Computed values

MACE-MPA-0 (machine-learned potential) gives BaZnTe2O7 [Ama2, #40] (under biaxial strain of -2% in the (001) plane) (remark: without LO-TO splitting) a highest phonon wavenumber at q = 0 (without LO–TO splitting) of 755 cm-1.
GFN1-xTB (tight binding) predicts that Ge2Si3C2 [R3m, #160] (2 GPa) has a cell volume per atom of 16 Å3/atom.
HSE06 predicts that Ba3Cd3SbAs2H3 [R3, #146] (cell parameters taken from Ba3Mg3SbAs2H3) has a calculated electronic band gap of 1.8 eV.
r²SCAN predicts that InAl4As4Sb [I-4m2] (on the lattice of GaAl4As4Sb) has a mean distance to the closest neighbouring atom of 2.473 Å and an average In-site bond length (4 nearest neighbors) of 2.585 Å.
PET-OMAD-S+D3(BJ) (machine-learned potential) gives ScVO4 (scandium vanadium oxide) [Cmcm, #63] a modulus of rigidity (Hill average) of 49.73 GPa, a Hill-averaged Young's modulus of 125.7 GPa, an energy relative to the I41/amd phase of 33.86 meV atom⁻¹, a Poisson's ratio (Voigt–Reuss–Hill average) of 0.264, a polycrystalline longitudinal sound velocity of 6.652 km s⁻¹ and an isotropic aggregate V_S of 3.766 km s⁻¹.
r2SCAN+D3(BJ)+SOC predicts that Cu2NbAs2 (copper niobium arsenide) [P-3m1, #164] has a cell volume per atom of 16 Å3/atom.
r²SCAN predicts that intermetallic Hf3TiIn [Imm2, #44] (+2% strain applied along the [100] axis) has a DOS near E_F (about ±0.2 eV) of 0.914 states/eV per atom, an E(ε) − E(0) of 1.521 meV atom⁻¹ and a uniaxial tensile stress (negative in compression) of 1.259 GPa.
MS0 gives ZrCu2Sn [P63/mmc] a DOS near E_F (about ±0.2 eV) of 0.222 states/eV per atom.
WC gives intermetallic AuCuAl [Ama2, #40] (remark: doubtful: it includes the strain energy of another functional's geometry) a formation energy per atom of -0.3 eV per atom.
PBEsol gives B7P2As3Sb2 [R3m, #160] (remark: doubtful: the gap is so narrow that the bands may be inverted) an electron effective mass of 0.33 mₑ.
rSCAN predicts that CsO4I [F-43m, #216] has a calculated smallest direct gap of 3.389 eV.
PBEsol+SOC predicts that intermetallic CoNiZnSn [F-43m, #216] has a magnetization M of 0.1 Bohr magnetons per atom.